DFT results

PET-OMat-S (machine-learned potential) gives AuIn3 [Pmmn] (remark: doubtful: it relaxed to a cell whose proportions differ from the given one's by over 8%) a volume of 25.0 Å³/atom.
EAM (force field) gives Ti6CoCu5 [C2/m] a volume of 14.6 Å³/atom.
DFT-r2SCAN gives YScIr<sub>6</sub>B [F-43m] a volume of 14.8 Å³/atom.
SevenNet-0 (machine-learned potential) predicts that Mn<sub>2</sub>Al<sub>3</sub>Si<sub>2</sub> [Cm] has a volume of 13.1 Å³/atom.
MACE-MPA-0 (machine-learned potential) predicts that In3BNP3 [Cm] has a volume of 19.2 Å³/atom.
PET-OMat-S (machine-learned potential) predicts that Sc<sub>3</sub>GeS<sub>2</sub> [Immm] has a volume of 18.9 Å³/atom.
DFT-r2SCAN predicts that CSi<sub>2</sub>Ge [Pmn2<sub>1</sub>] has a volume of 15.4 Å³/atom.
PET-OMat-S (machine-learned potential) predicts that Ba<sub>3</sub>CaZn<sub>4</sub>Sn<sub>4</sub> [C2/m] has a volume of 30.7 Å³/atom.